At the r²SCAN+rVV10 level, bis(ethylcyclopentadienyl)ruthenium adsorbed on a full inhibitor layer of pinacolborane (bound by HBpin → BC6H12O2* + ½ H2; 2.5 per nm²), less one molecule per cell, on bare Ru(0001) surface (1.57 nm² cell) shows a shortest distance from the molecule's H to the surface's Ru of 1.83 Å, a shortest distance from the molecule's Ru to the surface's Ru of 2.43 Å, a height of the precursor's Ru above the undisturbed layer's top heavy atom of -3.4 Å and a net Bader charge of the adsorbed molecule of -0.22 e.